Computed values

When Mo$_{2}$Se$_{3}$S (P3m1) is calculated with r2SCAN, the high-frequency dielectric constant is 12.70.
We ran r2SCAN on lithium hexafluorohafnate (P$\bar{3}$1m) and found that its high-frequency dielectric constant is 2.23, its minimum optical phonon frequency at q = 0 is 157 1/cm and its maximum zone-center phonon frequency with LO-TO splitting is 606 1/cm.